When ordered WS$_{1.25}$Se$_{0.75}$ in Cm (Cm atomic arrangement with 35% mixed pairs) is calculated with GFN1-xTB (tight binding), the E − E(Cm order, 50% unlike pairs) is 1.667 meV atom⁻¹.